Computed values

F-containing a-SiO$_{2}$ after O → 2 F exchange at 0.7 O/nm² (rearranged structure), 1.45 nm² surface cell / r²SCAN+rVV10 (remark: from a provisional projection; one patch of a glass that a learned potential made) / mean ICOHP of the intact Si–O back bonds before modification, for surface Si bonded to 1 F of the added atoms -8.97 eV / mean ICOHP of remaining silicon–oxygen back bonds after the modification at surface Si attached to 1 added F -9.14 eV
HF/α-Al$_{2}$O$_{3}$(0001) adsorption system (7.3 molecules nm⁻², initially clean surface), 1.37 nm² surface cell / r²SCAN+rVV10 (remark: a rebuilt layer, which a real surface needn't reach; from a provisional projection) / mean ICOHP of the intact Al–O back bonds before modification, for surface Al bonded to 1 F of the added atoms -5.41 eV / mean ICOHP of remaining aluminum–oxygen back bonds after the modification at surface Al attached to 1 added F -5.32 eV